First-principles data

Li2AcBS4 in I-42m, (100) surface, 9.5 Å film | MS0 | ionization energy 6.2 eV
CsO3Br in R3m, (11-20) surface, 16.1 Å film | r2SCAN | ionization energy 6.9 eV
BaMnPtO6 in No. 149, (11-20) face, thickness t = 10.2 Å | HISS | ionization energy 7.3 eV
NaAg2Cl3 in I4/mmm, (100) surface, 7.8 Å film | PBEsol | ionization energy 5.3 eV